First-principles data

compound & functional & result \\
\hline
Si-face 3C-SiC(111) terminated with 2/3 ML CN and 1/3 ML I under −1% strain & our DFT code (r2SCAN) & ionization energy I 8.71 eV; surface electron affinity 7.07 eV \\
F/Si(111) at +1% strain & HSE06 & ionization energy I 7.02 eV \\
1:1:1 Cl/F/H-terminated diamond (111) surface (ε = +2%) & VASP (HSE06) & ionization energy I 6.81 eV; surface electron affinity 1.63 eV \\
C-face 3C-SiC(111) with 1/3 ML each of CN, F and P under +2% strain & HSE06 & ionization energy I 9.83 eV; surface electron affinity 7.73 eV \\